DFT results

- single Mg adatom on clean NiAl(110): RPBE (remark: the same calculation in r2SCAN+rVV10 missed its lab check on metal adatoms) adsorption energy from the free atom (negative if bound) -1.354 eV
- N on O's site in amorphous In-Zn oxide (In:Zn = 1:5), at an O site originally bonded to Zn at 2.08 Å, Zn at 2.08 Å, In at 2.20 Å, In at 2.31 Å, Fermi level at the conduction band minimum, against ½N2 and ½O2: HSE06 (remark: a learned potential made the glass; not checked against measurements, and a related check on crystals missed; one site in one model; includes a lasting rearrangement of the glass) formation energy (charge +1) 5.06 eV